Calculations on HfN on 2.83 nm HfO2 and 0.5 nm SiO2, cap plane with 1 Al, oxygen plane with 2 C and 1 N with Tsu-Esaki tunnelling with the PBEsol/HSE06 barrier and PBEsol band mass yield a log₁₀ of the leakage current density through the gate stack of -8.05 A/cm².